First-principles data

| Compound | Symmetry | Theory | Total magnetic moment per atom [Bohr magnetons per atom] |
|---|---|---|---|
| Li2NiO2 | P-3m1 | HSE12s | 0.40 |